Simulation summary

| compound | symmetry | system | method | result |
|---|---|---|---|---|
| Sc0.923Al0.077N | Fm-3m | random alloy | DFT (r2SCAN) | alloy formation energy relative to the end members 35.3 meV atom⁻¹; interaction parameter of mixing Ω$_{mix}$ 0.993 eV per shared site; volumetric mass density 4.28 g cm⁻³; excess volume relative to Vegard's law 0.5 % |
| Th-Au compound Th$_{2}$Au | I4/mcm | (101) surface, terminated by Th over Au | DFT (r2SCAN) | workfunction 3.20 eV |